Formula  Space group  System  Theory  Remark  Result
formation of solid WSi2 from WO2Cl2(g) and 5 SiH4(g) with release of SiCl2(g), 2 SiO(g) and 10 H2(g)  -  -  ωB97M-V with measured sublimation enthalpies and rev-vdW-DF2's formation energy of the solid  this method missed its lab check  reaction enthalpy at 298 K 0.90 eV
cobalt disilicide (CoSi2)  -  open step along [11-2] on the (111) surface, fluorite structure, unreconstructed, terrace ending in a whole Si-Co-Si layer, one layer high, from the vicinal (153) surface with terraces 5.6 Å wide, second lowest-energy edge termination in PBEsol at midway chemical potentials, whose least coordinated atom is Si with 5 neighbours, stoichiometric  GGA-PBEsol  such dipoles came out smaller than the few measured ones  step dipole moment per period (positive if it lowers the work function) 0.168 D
hcp Ru(0001) / Pnma Rh2Si(010) junction  -  listed from the bottom up, matched at 12:2 surface cells, strained by up to 2.4%, each crystal's close-packed rows turned from the last one's by 3°  GGA-PBEsol  the same calculation in r2SCAN missed its lab check; an idealized interface  work of adhesion (between the lower Ru and the upper Rh2Si) 4.45 J/m²
Al  Fm-3m  B trapped at a vacancy, B next to 5 Al  PBEsol on rescaled r2SCAN geometries  not checked against measurements  binding energy of interstitial B to the vacancy (positive if they attract, without zero-point energy) 0.09 eV; binding energy of interstitial B to the vacancy (positive if they attract, with zero-point energy from r2SCAN) 0.10 eV
OH/H-terminated Si(100)-(2×1) (one of each per dimer, all OH on the same side of the row) after replacement of 2.5 OH per nm² by Cl  -  recoil ejection of Cl from the surface, kick along the outward normal to the Cl atom, which has 1 Cl-Si bond to the surface and lies 0.16 Å below the highest atom, 1.18 nm² cell at 0 K  r²SCAN  this method missed its lab check on differences between elements' cohesive energies  frozen-atom removal energy (to take neutral Cl far away with every atom frozen) 4.11 eV
titanium (Ti)  P6_3/mmc  Fe on Ti's site at the I2 stacking fault on (0001)  r²SCAN  not checked against measurements; this method probably overstates the magnetism  segregation energy (on the site nearest the fault plane, negative if bound) -0.204 eV
bare TiN(100)  -  reaction RuCp2 → C10H9Ru* + H* (by C-H scission, with the H going to the surface's N; RuCp2 = bis(cyclopentadienyl)ruthenium) at a full inhibitor layer of 3-hexyne (bound by hexyne → C6H9* + ½ H2; 2.8 per nm²), less one molecule per cell,, 1.78 nm² cell  r2SCAN+rVV10  -  Bader charge of the reacting Ti atom at the transition state 1.90 e; Bader charge of the reacting N atom at the transition state -1.73 e; Bader charge of the reacting C atom at the transition state -0.47 e; Bader charge of the reacting H atom at the transition state 0.35 e
gas-phase negative ion formation via e⁻ + TiH2Cl2 → TiH2Cl⁻ + Cl  -  -  CCSD(T)//ωB97X-D3(BJ)  not checked against measurements; some of this molecule's thresholds have a large triples correction  thermochemical threshold energy at 0 K 3.01 eV
an O vacancy with added 2 H near the interface of amorphous HfO2 on amorphous InGa3Zn2O8  -  0.1 Å into the amorphous HfO2 from interface 2  HSE06  one site in one model; the passivant doesn't stay bonded at the defect; this method missed its lab check  isotropic Zn-67 hyperfine coupling of the atom with the most spin (charge state +3) 479.6 MHz
HfSiO4 on (001) silicon  -  mean line of the regular Si atoms inside the amorphous HfSiO4 in a stack  r2SCAN ΔSCF on HSE06 geometries  one small model of the interface; includes this model's interface dipole  core-level Si 2p binding energy (from the valence band maximum of Si, calibrated to one measured line) 102.76 eV
scandium trialuminide (Al3Sc)  Pm-3m  Ni on Sc's site at the antiphase boundary on (111), with a shift of 1/2[1-10]  r2SCAN (VASP)  -  relaxation volume (far from the fault) -5.5 Å³
methylated amorphous SiO2 with 2.8 Si-CH3/nm² and 1.4 OH/nm² (model of SiOCH)  -  reaction O-H* + SiH3(NiPr2) → O-SiH3* + HNiPr2 (SiH3(NiPr2) = (diisopropylamino)silane), 1.45 nm² cell  r2SCAN+rVV10  one patch of a glass that a learned potential made; the slab may have a lower form  H-N distance at the transition state (a bond that the reaction forms) 1.07 Å; Si-O distance at the transition state (a bond that the reaction forms) 2.44 Å; O-H distance at the transition state (a bond that the reaction breaks) 1.53 Å; Si-N distance at the transition state (a bond that the reaction breaks) 1.85 Å; lower bound on the transition state's imaginary frequency 121 cm-1; zero-point correction to the transition-state energy (relative to the separated reactants) 0.11 eV
V_O defect in amorphous Ga-Zn oxide, Ga/Zn = 1/5  -  150-atom sample no. 3  HSE06 (relaxed in HSE06) + transition-state theory with r2SCAN prefactors  a learned potential made the glass; not checked against measurements  log10 of the defect's diffusivity in cm²/s (charge +2, at 100 °C) -26.0; log10 of the defect's diffusivity in cm²/s (charge +2, at 200 °C) -20.9; log10 of the defect's diffusivity in cm²/s (charge +2, at 300 °C) -17.6; log10 of the defect's diffusivity in cm²/s (charge +2, at 400 °C) -15.3
initially bare Cu(111), after adsorbing 9.1 Br per nm²  -  0.66 nm² cell  RPBE//r2SCAN+rVV10  a rebuilt layer, which a real surface needn't reach; r2SCAN+rVV10 missed its lab check on level shifts  work function 6.16 eV; change in work function from the unmodified surface 1.50 eV
Si-rich hydrogenated amorphous silicon nitride (a-SiN:H, 13 at.% H, Si52N56H16 supercell)  -  reaction Si-N + NH3 → Si-NH2 + H-N of one molecule with one Si-N bond, lowest found in a search over such bonds  rev-vdW-DF2 on r2SCAN+rVV10 geometries  barely checked against measurements; the glass is a bond-switching model; probably about 0.2 eV too low, to judge by coupled cluster on molecules  transition-state energy (relative to the free gas and the empty glass) 0.14 eV
SiN(C(CH3)(NCH3))(CH3) adsorbed on Si-terminated NiSi2(111)  -  -  RPBE//rev-vdW-DF2  the same calculation in rev-vdW-DF2 missed its lab check  formation energy (against CH4(g), NH3(g), SiH4(g) and H2(g)) 5.21 eV